Simulation summary

RPBE predicts that O at a vacancy of Cu near Cu on Al's site in orthorhombic intermetallic Cu₃Al (space group Pmmn) (a < b setting) (remark: not checked against measurements) has a formation energy relative to that of interstitial O next to a vacancy of Al of -0.61 eV.